Computed values

Compound & Symmetry & Method & r2SCAN gap with SOC [eV] \\
\hline
Cs₂NaGa₃F₁₂ & R3̄m, #166 & r2SCAN with spin–orbit coupling & 6.59 \\